With r²SCAN+D3(BJ), we obtain for tetragonal In2Ga3N5 in I-4m2, No. 119 an average volume per atom of 12.8 Å^3/atom.